Calculated properties

We ran r2SCAN on Co5Al6 (No. 164) and found that its bulk modulus is 151 GPa.